Pb3S2Te [P-3m1] (P3m1 order with 33% unlike pairs) was studied in MACE-MPA-0 (machine-learned potential), where its energy relative to the P-3m1 order with 33% unlike pairs equals -0.646 meV/atom.